Si₇C (Cm) by r2SCAN => density of states N(E) averaged over approximately E_F ± 0.4 eV 0.072 states/eV per atom, enthalpy of mixing ΔH_mix with respect to pure C2/m silicon and C2/m carbon 149.6 meV atom⁻¹
TaW₂N₃ (R32), (0001) biaxial strain, ε_∥ = +2% by rev-vdW-DF2 => density of states N(E) averaged over approximately E_F ± 0.4 eV 0.469 states/eV per atom
LaIrSi₃ (I4mm), Al_Si (5-fold site), 16.7% Al doping by vdW-DF-cx => density of states N(E) averaged over approximately E_F ± 0.4 eV 0.323 states/eV per atom
CuAl6 (C2/m), neutral Cu vacancy, 35-atom cell by PBE => density of states N(E) averaged over approximately E_F ± 0.4 eV 0.400 states/eV per atom
La2Bi (I4/mmm), Ta substituting for La (5-fold site), 1 in 20 by PBE => density of states N(E) averaged over approximately E_F ± 0.4 eV 1.141 states/eV per atom
C15 HfZn2 (Fd-3m), V substituting for Hf, 1 in 8 by PBEsol (remark: doubtful) => density of states N(E) averaged over approximately E_F ± 0.4 eV 0.741 states/eV per atom, electron spin polarization in an energy window around E_F -12.18 %, total magnetic moment per cell 3.939 Bohr magnetons, maximum site-projected spin moment 2.279 Bohr magnetons
Ru₂Pt (R32), neutral V_Ru (next to 4 Pt and 8 Ru), supercell of 24 atoms by PBEsol => density of states N(E) averaged over approximately E_F ± 0.4 eV 1.117 states/eV per atom
hcp Al (P63/mmc) by PBE => density of states N(E) averaged over approximately E_F ± 0.4 eV 0.414 states/eV per atom
HfWO₅ (Pm), N_O (site 2 of 5), 5% N doping by PW91 => density of states N(E) averaged over approximately E_F ± 0.4 eV 0.190 states/eV per atom
PtNiTe₂ (R3m), (0001) biaxial strain, ε_∥ = +1% by rev-vdW-DF2 => density of states N(E) averaged over approximately E_F ± 0.4 eV 0.525 states/eV per atom
LiFeAs (P4/nmm) by PBEsol => density of states N(E) averaged over approximately E_F ± 0.4 eV 0.669 states/eV per atom, electron spin polarization in an energy window around E_F -25.27 %, maximum site-projected spin moment 0.312 Bohr magnetons
beta-Nb2N (P-31m) by PBE => density of states N(E) averaged over approximately E_F ± 0.4 eV 0.436 states/eV per atom
ordered Ta₀.₅Nb₀.₅Al₃ (Cmmm), biaxially strained by -0.75% in the (010) plane (tetragonal {001}) by optB88-vdW => density of states N(E) averaged over approximately E_F ± 0.4 eV 0.155 states/eV per atom
AuCdSn₂ (P3̄m1) by r2SCAN+rVV10 => density of states N(E) averaged over approximately E_F ± 0.4 eV 0.346 states/eV per atom
Ni₂CuAl₃ (Cmmm) by RPBE => density of states N(E) averaged over approximately E_F ± 0.4 eV 0.301 states/eV per atom
ordered Cd₀.₅Zn₀.₅O (R3̄m), Cl_O, 25% Cl doping by PBEsol => density of states N(E) averaged over approximately E_F ± 0.4 eV 0.089 states/eV per atom
AlCu (P63/mmc), Mn substituting for Cu, 1 in 18 by PBEsol (remark: doubtful) => density of states N(E) averaged over approximately E_F ± 0.4 eV 0.248 states/eV per atom
AlIn (P4/mmm) by LDA => density of states N(E) averaged over approximately E_F ± 0.4 eV 0.428 states/eV per atom, direction-averaged Drude plasma frequency 11.83 eV, intraband plasma energy for polarisation parallel to the basal plane 11.35 eV, unscreened plasma frequency along c 12.73 eV, orientationally averaged ρλ figure of merit 5.762 10⁻¹⁶ Ω m², ρλ figure of merit for basal-plane transport 6.211 10⁻¹⁶ Ω m²
MoVS₂Se₂ (P6̄m2), neutral Vac_V, supercell of 24 atoms by LDA => density of states N(E) averaged over approximately E_F ± 0.4 eV 0.456 states/eV per atom, total magnetic moment per cell 0.000 Bohr magnetons, maximum site-projected spin moment 0.000 Bohr magnetons
ordered Hf₀.₅Zr₀.₅STe (P3m1) by optB88-vdW => density of states N(E) averaged over approximately E_F ± 0.4 eV 0.190 states/eV per atom
La2BiO2 (I4/mmm), neutral La vacancy, 25-atom cell by PBEsol (remark: doubtful) => density of states N(E) averaged over approximately E_F ± 0.4 eV 0.288 states/eV per atom
Ta₂NbIr (Fm3̄m) by PBEsol => density of states N(E) averaged over approximately E_F ± 0.4 eV 0.519 states/eV per atom
Hf (Cmcm), Zr_Hf, 12.5% Zr-doped, under +0.75% (101̄0) epitaxial strain by AM05 => density of states N(E) averaged over approximately E_F ± 0.4 eV 0.916 states/eV per atom
Nb2VSi6 (C222) by LDA => density of states N(E) averaged over approximately E_F ± 0.4 eV 0.371 states/eV per atom